{"formula": "AlGaAsSb(010) surface", "sg": "Cm, #8", "case": "13.3 Å slab", "xc": "r2SCAN+D3(BJ)", "γ_surf [J m-2]": 0.64}
{"formula": "IrMgGe(100) surface", "sg": "P4/nmm, #129", "case": "12.2 Å slab", "xc": "MACE-MPA-0 (machine-learned potential)", "γ_surf [J m-2]": 1.18}
{"formula": "Ni₂TiHfSi₂(112̄0) surface", "sg": "R3m, #160", "case": "4.0 Å slab", "xc": "GAM", "γ_surf [J m-2]": 2.07}
{"formula": "NaLi2LaP2", "sg": "P-3m1", "case": "(11-20) surface, 4.3 Å film", "xc": "r2SCAN meta-GGA", "γ_surf [J m-2]": 0.76}
{"formula": "ZnCo₂Si(110) surface", "sg": "P4/mmm, #123", "case": "15.2 Å slab", "xc": "optPBE-vdW", "remark": "doubtful: it includes the strain energy of another functional's geometry", "γ_surf [J m-2]": 1.76}
{"formula": "Sn₂Zn₂SrBa(112̄0) surface", "sg": "P3̄m1, #164", "case": "4.6 Å slab", "xc": "r2SCAN+SOC", "remark": "doubtful: it includes the strain energy of another functional's geometry", "γ_surf [J m-2]": 0.74}
{"formula": "Zn₂TlRbSb₂(112̄0) surface", "sg": "P3̄m1, #164", "case": "6.8 Å slab", "xc": "MACE-MPA-0 (machine-learned potential)", "γ_surf [J m-2]": 0.36}
{"formula": "Al₂CaO₄(010) surface", "sg": "P2₁/m, #11", "case": "5.7 Å slab", "xc": "PET-OMat-S (machine-learned potential)", "γ_surf [J m-2]": 0.93}
{"formula": "PtGdP(112̄0) surface", "sg": "P6̄m2, #187", "case": "8.2 Å slab", "xc": "SevenNet-l3i5 (machine-learned potential)", "γ_surf [J m-2]": 1.17}
{"formula": "Mo₄Ti(0001) surface", "sg": "R3̄m, #166", "case": "18.1 Å slab", "xc": "DFT (PBEsol)", "γ_surf [J m-2]": 3.12}
{"formula": "ZrCu₂Te₃(001) surface", "sg": "C2/m, #12", "case": "14.3 Å slab", "xc": "PET-OMAD-S (machine-learned potential)", "γ_surf [J m-2]": 0.39}
{"formula": "Ni₅CoRh₄(100) surface", "sg": "C2/m, #12", "case": "19.1 Å slab", "xc": "AM05", "remark": "doubtful: it includes the strain energy of another functional's geometry", "γ_surf [J m-2]": 2.78}
{"formula": "AlAgSe₂(101̄0) surface", "sg": "R3̄m, #166", "case": "6.4 Å slab", "xc": "HSE06 hybrid DFT", "remark": "doubtful: it includes the strain energy of another functional's geometry", "γ_surf [J m-2]": 0.20}
{"formula": "ZrHfCSb(112̄0) surface", "sg": "P3̄m1, #164", "case": "5.1 Å slab", "xc": "MACE-MPA-0 (machine-learned potential)", "γ_surf [J m-2]": 1.71}
{"formula": "Ti3CrN4", "sg": "R-3m", "case": "(11-20) surface, 4.5 Å film", "xc": "PET-OMat-S (machine-learned potential)", "γ_surf [J m-2]": 2.60}
{"formula": "Zr₂Ni₂Ge₃(010) surface", "sg": "Cmcm, #63", "case": "8.5 Å slab", "xc": "N12", "remark": "doubtful: it includes the strain energy of another functional's geometry", "γ_surf [J m-2]": 1.14}
{"formula": "Ga₄InN₂As₃(112̄0) surface", "sg": "R3m, #160", "case": "7.4 Å slab", "xc": "DFT-LDA", "remark": "doubtful: it includes the strain energy of another functional's geometry", "γ_surf [J m-2]": 0.22}
{"formula": "Zn₂Ag₂La(100) surface", "sg": "I4/mmm, #139", "case": "4.3 Å slab", "xc": "DFT (PBEsol)", "γ_surf [J m-2]": 1.04}
{"formula": "La₄N₂O₃(010) surface", "sg": "C2/m, #12", "case": "5.5 Å slab", "xc": "HSE06 hybrid DFT", "γ_surf [J m-2]": 1.19}
{"formula": "HgCd₃S₂Se₂(112̄0) surface", "sg": "R3m, #160", "case": "8.4 Å slab", "xc": "DFT-LDA", "remark": "doubtful: it includes the strain energy of another functional's geometry", "γ_surf [J m-2]": 0.41}
{"formula": "Ga₄Ag₂PdBa(101̄0) surface", "sg": "R3̄m, #166", "case": "6.3 Å slab", "xc": "DFT-LDA", "remark": "doubtful: it includes the strain energy of another functional's geometry", "γ_surf [J m-2]": 1.08}
{"formula": "Ni2P2O7", "sg": "C2/m", "case": "(110) surface, 14.9 Å film", "xc": "BEEF-vdW", "remark": "not the ground state; doubtful: it includes the strain energy of another functional's geometry", "γ_surf [J m-2]": 0.38}
{"formula": "Ni₂TbB₂C(100) surface", "sg": "I4/mmm, #139", "case": "5.2 Å slab", "xc": "DFT (PBEsol)", "γ_surf [J m-2]": 2.46}
{"formula": "MgPd2As", "sg": "Cmcm", "case": "(001) surface, 10.8 Å film", "xc": "DFT (PBEsol)", "γ_surf [J m-2]": 1.49}